At the N12 level, the (110) cubic Co1 Mo1 Ta1 Ti1 surface in F-43m (6.5 Å thick) (remark: doubtful) shows a density of states N(E) averaged over approximately E_F ± 0.2 eV of 1.129 states/eV per atom.

At the HSEsol level, the (110) triclinic Mo1 Ti5 surface in P-1 (10.5 Å thick) shows a density of states N(E) averaged over approximately E_F ± 0.2 eV of 0.868 states/eV per atom.

At the r²SCAN level, a nanosheet of monoclinic Mo1 Re1 S3 Te1 in Pm (1L) shows a density of states N(E) averaged over approximately E_F ± 0.2 eV of 0.623 states/eV per atom.

According to r²SCAN, hexagonal Ge1 Sc2 Te1 in P63/mmc has a density of states N(E) averaged over approximately E_F ± 0.2 eV of 0.157 states/eV per atom.

At the LDA level, cubic In2 Mg6 N1 in Fm-3m shows a density of states N(E) averaged over approximately E_F ± 0.2 eV of 0.439 states/eV per atom.

At the BEEF-vdW level, a (110) film of Sr4Ca3 (about 10 Å thick ({110} on the underlying cubic axes), with Ba for the outermost Ca) shows a density of states N(E) averaged over approximately E_F ± 0.2 eV of 1.427 states/eV per atom.

According to GGA-PBEsol, CeCuOTe in P4/nmm (remark: doubtful) has a density of states N(E) averaged over approximately E_F ± 0.2 eV of 1.621 states/eV per atom.

According to r2SCAN+SOC, the (11-20) rhombohedral Ba2 Cu1 Pt1 surface in R3m (4.4 Å thick) has a density of states N(E) averaged over approximately E_F ± 0.2 eV of 0.887 states/eV per atom.

According to r²SCAN, the (001) orthorhombic As1 Nb1 Ni1 surface in Pnma (7.2 Å thick) has a density of states N(E) averaged over approximately E_F ± 0.2 eV of 0.571 states/eV per atom.

According to HSE, a (10-11)-oriented film of As2 La1 Zn2 (film thickness ~10 Å, plane indexed on the ordered lattice) has a density of states N(E) averaged over approximately E_F ± 0.2 eV of 0.311 states/eV per atom.

According to GGA-PBEsol, the (100) tetragonal Ni3 Sn1 surface in I4/mmm (5.6 Å thick) has a density of states N(E) averaged over approximately E_F ± 0.2 eV of 1.311 states/eV per atom.

At the HSE03 level, the (001) monoclinic Sc2 Te4 Y1 surface in C2/m (12.8 Å thick) shows a density of states N(E) averaged over approximately E_F ± 0.2 eV of 0.476 states/eV per atom.

At the HSE level, a (10-10)-oriented film of Cu1 Ni1 Sr2 (around 7 Å in thickness, indices relative to the ordered structure's axes, outermost Cu exchanged for Ag) (remark: doubtful) shows a density of states N(E) averaged over approximately E_F ± 0.2 eV of 0.607 states/eV per atom.

At the HISS level, a (001)-oriented film of Cr1 W1 (t ≈ 12 Å, outermost W atoms replaced with Mo) shows a density of states N(E) averaged over approximately E_F ± 0.2 eV of 0.492 states/eV per atom.

According to r²SCAN, the (0001) trigonal Pt1 Sn6 Sr2 surface in P-3m1 (6.0 Å thick) (remark: doubtful) has a density of states N(E) averaged over approximately E_F ± 0.2 eV of 0.625 states/eV per atom.

At the r²SCAN level, a (0001) film of Zr2CuZn6 (about 11 Å thick (on the ordered crystal's own axes), with Mg for the outermost Zn) shows a density of states N(E) averaged over approximately E_F ± 0.2 eV of 0.824 states/eV per atom.